DFT results

Task: estimate the r2SCAN+rVV10 result for a free-standing (111) film of 5 cation layers cut from monoclinic (P21/c) Hf0.5Zr0.5O2 (Hf and Zr in alternate planes, with 1 H2O taken up on each face per 49 Å² cell) (remark: not checked against measurements; sensitive to the arrangement of H).
Answer: mean cation Bader charge in cation layer 1 (counted from the face with the higher vacuum level) 2.65 e, mean cation Bader charge in cation layer 2 (counted from the face with the higher vacuum level) 2.66 e, mean cation Bader charge in cation layer 3 (counted from the face with the higher vacuum level) 2.66 e, mean cation Bader charge in cation layer 4 (counted from the face with the higher vacuum level) 2.66 e and mean cation Bader charge in cation layer 5 (counted from the face with the higher vacuum level) 2.64 e